{"formula": "SrSiTeO6", "sg": "P312, No. 149", "xc": "DFT-r2SCAN", "NLO coefficient d_powder [pm/V]": 2.04, "max. d_SHG (all polarizations parallel) [pm/V]": 2.95, "Miller's rule coefficient Δ [pm/V]": 0.209}
{"formula": "Sc4TiN5", "sg": "I4/mmm", "xc": "DFT-r2SCAN", "ħω_p,a [eV]": 4.0, "c-axis plasma frequency [eV]": 2.4}
{"formula": "GaPOS3", "sg": "P1, No. 1", "xc": "DFT-r2SCAN", "average LO phonon energy [meV]": 46}
{"formula": "MgNb2O6", "sg": "P21/c", "case": "at 300 K", "xc": "DFT-r2SCAN", "lattice thermal conductivity along the a axis within a single 100 nm grain [W/mK]": 4.7, "phonon thermal conductivity in the b direction inside one 100 nm grain [W/mK]": 3.2, "lattice thermal conductivity along the c axis within a single 100 nm grain [W/mK]": 3.7}